Calculated properties

NbMoCo₄ (#166) was studied in DFT-PBEsol, where its N(E) within ~0.4 eV of EF equals 1.496 states/eV per atom, its spin polarisation in the vicinity of the Fermi level equals -8.65 % and its maximum spin magnetic moment on a single atom equals 0.538 μB.
a (010)-oriented Ag₂HgGeSSe₃ surface (#8) (d_slab = 12.4 Å) was studied in DFT-r2SCAN, where its computed direct band gap equals 1.061 eV.